First-principles data

K3Na4Si3(BF4)F18 (space group Imm2) by DFT-r2SCAN → powder d 0.09 pm/V, largest d with pump and harmonic polarised alike 0.12 pm/V, Miller ratio 0.160 pm/V
SrCa2(TeO3)3 (space group P21) by DFT-r2SCAN → powder d 1.16 pm/V, largest d with pump and harmonic polarised alike 1.96 pm/V, Miller ratio 0.106 pm/V